Simulation summary

Compound; Symmetry; Case; Method; Remark; Result; experiment
cubic AlCoCuIr(110) surface; F-43m; 4.1 Å thick film; vdW-DF; -; net spin moment 0.45 μB/atom; -
orthorhombic Al3Fe4Hf4InIr2Rh2; Fmm2; -; PBEsol; -; average volume per atom 14.6 Å³ per atom; -
orthorhombic Si4Ta3Ti; Cmc21; -; PET-OMAD-S (machine-learned potential); -; "highest Γ-point phonon frequency of the simulation cell 469.7 cm⁻¹; energy relative to the composition-weighted average of TiSi and TaSi in their Pnma forms -10.96 meV per atom"; -
hexagonal AsCo2Te2; P63/mmc; free-standing 2D crystal, number of layers: 3; rVV10; -; work function 4.79 eV; -
monoclinic Ge3Si2Sn3; Pm; P-for-Sn substitution (next to 2 Ge, 1 Si and 1 Sn), 1 out of 12; r2SCAN; -; "cell parameter a 7.249 Å; cell length b 4.190 Å; c-axis lattice parameter 7.237 Å; mean dopant-site bond length (CN = 4) 2.441 Å; atomic volume change ΔΩ/Ω0 -1.720 %"; -
hexagonal AsMnNb(10-10) surface; P-62m; 16.7 Å thick film; HSE12s; not the ground state; calculated energy gap 0.00 eV; -
tetragonal platinous sulfide; -; B-for-Pt substitution, 1 out of 16; HSE06; -; "calculated largest spacing between adjacent energy levels near the Fermi level 0.637 eV; calculated energy separation between the highest filled and lowest empty states 0.000 eV"; undoped PtS (P42/mmc): optical gap = 0.8 eV (300 K, direct)
orthorhombic BeS2Zn; Pna21; -; r2SCAN; -; "cell parameter a 6.238 Å; cell length b 7.253 Å; c-axis lattice parameter 5.949 Å"; -
hexagonal AgInTi(11-20) surface; P63/mmc; 4.6 Å thick film; LDA; doubtful: it includes the strain energy of another functional's geometry; surface formation energy 1.28 J/m²; -
CaAuAs; P63mc; (11-20) surface, 8.8 Å film; PBEsol; -; surface formation energy 0.91 J/m²; -
rhombohedral Co4MgTi3; R-3m; Ru-for-Co substitution (next to 6 Co, 1 Mg and 7 Ti), 1 out of 16; r2SCAN; doubtful; "density of electronic states g(E) within roughly 0.4 eV on either side of the Fermi level 0.397 states/eV per atom; spin polarisation of the electronic states near the Fermi level 59.94 %; total magnetic moment per cell 7.173 μB; largest local spin magnetic moment μ_spin 1.179 μB"; -
tetragonal Ba4GeP; P4/mmm; Cl-for-P substitution, 1 out of 4; LDA; doubtful: it includes the strain energy of another functional's geometry; energy of substitution -0.04 eV; -